First-principles data

Formula & System & Theory & Remark & E$_{seg}$ relative to a substitutional site in bulk Mo (negative if bound) [eV] \\
\hline
Si at the Σ13 (431)[-111] symmetric tilt grain boundary in bcc Mo & substituting for Mo 1.7 Å from the boundary plane, one solute atom per 1.01 nm² & r2SCAN & this method missed its lab check & -0.37 \\